DFT results

Fe3 Gd2 Si5 (P4/mnc) was studied in r²SCAN, where its field gradient Vzz (Gd) equals 8.24 ×10²¹ V/m², its field gradient's asymmetry (Gd) equals 0.35, its quadrupole coupling size (Gd) equals 253 MHz and its highest NQR line (Gd) equals 129 MHz.

Within r2SCAN+rVV10, K2 Mn1 S6 U2 (C2/m) is found to have a nearest neighbours (Mn–S) of 2.60 Å, a nearest neighbours (U–S) of 2.70 Å and a nearest neighbours (K–S) of 3.16 Å.